At the DFT (PBEsol) level, a sheet of ZrTiI₄ shows a calculated occupied-unoccupied gap of 0.292 eV.

At the BEEF-vdW level, the (001) surface of PdAg2 in Pnma (9.1 Å film) (remark: doubtful: it includes the strain energy of another functional's geometry) shows a γ_surf of 0.9 J/m2.

At the HSE06 hybrid DFT level, a neutral silicon vacancy defect (Vac(Si)) (site 4 of 4) in tetragonal Ge₃Si₇ in I-4m2 (Si-rich limit, 50-atom supercell) (remark: doubtful: it includes the strain energy of another functional's geometry) shows a formation energy of 3.3 eV.

According to r2SCAN meta-GGA, Ge substituting for Si in CaNi3Si2 in P6/mmm (1 in 12) has a substitution energy of 0.5 eV.